Computed values

| Formula | System | Method | Result |
|---|---|---|---|
| transition state of the gas-phase oxidative addition Rh(hfac)(CO) + CH3CH2I → Rh(C2H5)(hfac)I(CO) | singlet path; hfac: hexafluoroacetylacetonate | ωB97X-D3(BJ) | breaking C–I bond length 2.43 Å; order of the breaking carbon-iodine bond from Mayer analysis 0.63; forming Rh–C bond length 2.44 Å; Mayer's bond order for the nascent rhodium-carbon bond 0.38; forming Rh–I bond length 2.57 Å; Mayer's bond order for the nascent rhodium-iodine bond 0.78 |
| CoCl2···CH3CH2I precursor complex on the gas-phase oxidative-addition pathway to Co(C2H5)Cl2I | 2S + 1 = 4 | ωB97X-D3(BJ) | carbon–iodine distance for the bond that the reaction cleaves 2.14 Å; Mayer bond order of the reaction's scissile C–I bond 1.00; Co–C distance (bond formed in the reaction) 3.69 Å; MBO of the Co–C bond that forms in the reaction 0.00; Co–I distance (bond formed in the reaction) 2.67 Å; MBO of the Co–I bond that forms in the reaction 0.52 |